crystal  symmetry  method  wavelength (dip in reflectance) [nm]  reflectance (dip in reflectance) [%]
La6CoRuSn2  #139  r2SCAN  490  44
HfRh2IrB  #123  r2SCAN  570  41
RbKIn2Pb2  #99  r2SCAN  600  40
CsCl-type GdCd  Pm-3m  r2SCAN  420  41
Mn2ZrNbO8  Cmmm  r2SCAN+U  460  21
Mg4Pt2AgAu  #166  r2SCAN  610  72
Sc2PdCu  Fm-3m  r2SCAN  480  23
ZnGeAs2  #115  r2SCAN  580  33
Pd3AuO6  #65  r2SCAN  480  41
ordered Sr0.5Ca2.5Mg2  #123  r2SCAN  420  56
CaMg4Cu2  #65  r2SCAN  440  68
hexagonal Laves phase HoOs2  -  r2SCAN  480  56
Pd6GaAl5  #71  r2SCAN  510  25
Cr3Ni  #223  r2SCAN  660  55
Ca2CuGa3  #25  r2SCAN  420  37
Y8GeBi3Te4  #166  r2SCAN+rVV10  440  32
BiIn2SnTe4  #10  r2SCAN+rVV10  510  62
LaScIr4  #216  r2SCAN  540  65
CrMnNi2  #139  r2SCAN  410  63
Zr2MnPd  #123  r2SCAN  400  41
Sn3SbTe4  #139  r2SCAN+rVV10  500  72
YNiBN  P4/nmm  r2SCAN  650  27
Mg2Ni3Ga2  #166  r2SCAN  460  37
Sc6Ga2ON  Fm-3m  r2SCAN  570  46